Simulation summary

HSE06 gives AgSnGaF6 (space group P3, no. 143) a theoretical smallest valence-to-conduction band gap at the same k-point of 5.226 eV.
SevenNet-l3i5 (machine-learned potential) predicts that Hf2ZrAlC4 (space group Pmmm, no. 47) has a cell volume per atom of 12.3 Å³ per atom.
GGA-PBEsol gives MgZn2O3 (space group Immm, no. 71) a formation energy from the elements of -1.83 eV/atom.
GGA-PBEsol predicts that CsCaSbBr6 (space group P312, no. 149) has an isotropic shear modulus μ (Hill approximation) of 3.72 GPa, a Young's modulus E in the Hill approximation of 10.03 GPa, a second-order elastic constant C11 of 20.38 GPa, a second-order elastic constant C12 of 12.27 GPa and a second-order elastic constant C13 of 8.27 GPa.
PET-MAD-S 1.6 (machine-learned potential) predicts that In2GaAl2Sb5 (space group R3m) has an isotropic shear modulus μ (Hill approximation) of 23.58 GPa, a Young's modulus E in the Hill approximation of 60.49 GPa, a second-order elastic constant C11 of 81.64 GPa, a second-order elastic constant C12 of 30.22 GPa, a second-order elastic constant C13 of 25.65 GPa and a second-order elastic constant C33 of 90.62 GPa.
r²SCAN gives SrLu2Se4 (space group Fd-3m) a formation energy from the elements of -2.10 eV/atom.
HSE06 predicts that Cs2PbF6 (space group P-3m1, no. 164) (external pressure of 6 GPa) has a theoretical electronic band gap of 5.91 eV.
HSE06+D3(BJ) predicts that ZrPtS4 (space group C2/m) has a theoretical electronic band gap of 0.77 eV.